Simulation summary

Ti4GeC2P in P-6m2 was studied in PBEsol, where its ρ(300 K) equals 17.6 uOhm cm.